Simulation summary

1. monoclinic Pb₄CuO₅ (C2/m): r²SCAN formation energy -1.10 eV/atom
2. orthorhombic Rb₂PdO₂ (Immm): r²SCAN+rVV10 magnetic moment 0.00 μB/atom